r2SCAN+rVV10 predicts that melt-quenched amorphous silicon zirconium oxynitride (Si0.93Zr0.07O0.58N0.947) (remark: a learned potential made the glass) has an average Born effective charge of N of -2.36 e, an average Born effective charge of O of -1.96 e, an average Born effective charge of Si of 3.29 e and an average Born effective charge of Zr of 4.46 e.
r2SCAN+rVV10 gives melt-quenched amorphous silicon calcium oxynitride (Si0.75Ca0.25O1.317N0.289) (remark: a learned potential made the glass) an average Born effective charge of Ca of 2.39 e, an average Born effective charge of N of -2.07 e, an average Born effective charge of O of -1.78 e and an average Born effective charge of Si of 3.13 e.